Calculated properties

Calculations on the transition state of the gas-phase ligand exchange PtF6 + BCl3 → PtClF5 + BCl2F (triplet path, step 1 of 2) with ωB97X-D3(BJ) yield a Pt–F distance (bond broken in the reaction) of 2.12 angstrom, a Mayer bond order of the reaction's scissile Pt–F bond of 0.24, a B–Cl distance (bond broken in the reaction) of 2.32 angstrom, a Mayer bond order of the reaction's scissile B–Cl bond of 0.43, a r_Pt–Cl (bond formed during the reaction) of 3.54 angstrom and a Mayer bond index of the Pt-Cl bond that the reaction creates of 0.03.
Calculations on the vapor-phase ligand metathesis of PtH3F3 with SiH4 giving PtH4F2 and SiH3F with ωB97X-D3(BJ) (remark: a species has a lower, rearranged form) yield a Pt–F bond distance (reacting bond, first reactant) of 1.92 angstrom, a first-reactant Mayer bond order for the Pt–F bond that undergoes reaction of 0.74 and a Hirshfeld charge of Pt in the first reactant of 0.66 e.